First-principles data

YScCu2Sn2 in P3m1, No. 156 by DFT-r2SCAN → density of states at the Fermi energy including spin-orbit interaction 0.14 per eV per atom